| Crystal | Symmetry | Case | Method | Result |
|---|---|---|---|---|
| InGa5BAs7 | #160 | - | PBEsol | a 3.960 angstrom; cell parameter along the c axis 68.36 angstrom |
| ordered LaIn0.5Ga0.5 (110) surface | #123 | film thickness 10.7 Å | PBEsol | surface energy σ 0.89 J/m2 |
| AuGa | #62 | silicon-on-gallium substitution, x_Si = 6.25% | r2SCAN | density of states within about 0.4 eV of the Fermi energy 0.263 states/eV per atom |
| LiBaBi | P4/nmm | neutral Li vacancy, 24-atom cell, from the pure elements | GAM | formation enthalpy 0.72 eV |
| Sc4GeO8 | #12 | - | PBEsol | Debye temperature ΘD from the average sound velocity 538.6 K |
| LaYbO3 | Pnma | (100) surface, 9.0 Å film | PBEsol | surface energy σ 1.06 J/m2 |
| WRu4Al3 | #139 | neutral tungsten vacancy, simulation box of 32 atoms | PBEsol | density of states within about 0.4 eV of the Fermi energy 0.645 states/eV per atom |
| iridium oxide (IrO2) | #136 | beryllium-on-iridium substitution, 1 in every 8 substituted | r2SCAN | substitution energy -2.24 eV |